DFT results

At the DFT-r2SCAN level, monoclinic wolframite NbScO4 shows an E_form of -3.36 eV atom⁻¹.
At the DFT-r2SCAN level, Cu2WO4 (copper tungsten oxide) [I4_1/a, no. 88] shows an E_form of -1.36 eV atom⁻¹.
At the DFT-r2SCAN level, Hf3CaC2N2 [P6_3/mmc, no. 194] shows an E_form of -1.42 eV atom⁻¹.
At the DFT-r2SCAN level, Tc6RuPt [P-6m2] shows an E_form of -0.17 eV atom⁻¹.
According to DFT-r2SCAN, Be5Al6O14 (beryllium aluminum oxide) [P2_1, no. 4] has an E_form of -3.04 eV atom⁻¹.
At the r²SCAN+rVV10 level, Na3Te2I [P6_3/mmc, no. 194] shows an E_form of -1.02 eV atom⁻¹.
According to r²SCAN+rVV10, Ba2AgBi [Cmcm] has an E_form of -0.64 eV atom⁻¹.
According to DFT-HSE06, Zr3SnO8 (zirconium tin oxide) [P-4m2, no. 115] has an E_form of -3.08 eV atom⁻¹.
At the DFT-r2SCAN level, PtZn4 [Im-3m] shows an E_form of -0.30 eV atom⁻¹.
According to DFT-r2SCAN, intermetallic NaHg5 [P6/mmm, no. 191] has an E_form of -0.15 eV atom⁻¹.
According to DFT-r2SCAN, Lu2NiB3C3Bi [R3, no. 146] has an E_form of -0.36 eV atom⁻¹.
According to DFT-HSE06, CuHg2InTe4 (copper mercury indium telluride) [I-42m, no. 121] has an E_form of -0.35 eV atom⁻¹.
At the r²SCAN+U level, Li2VO2 (lithium vanadium oxide) [P-3m1, no. 164] shows an E_form of -2.07 eV atom⁻¹.
At the DFT-r2SCAN level, V6GaSi (vanadium gallium silicide) [Pm-3, no. 200] shows an E_form of -0.37 eV atom⁻¹.
At the DFT-PBEsol level, IrGaSr2AsO3 [P4/nmm, no. 129] shows an E_form of -1.93 eV atom⁻¹.
At the r²SCAN+D4 level, ScTi2N2 [P-3m1] shows an E_form of -1.69 eV atom⁻¹.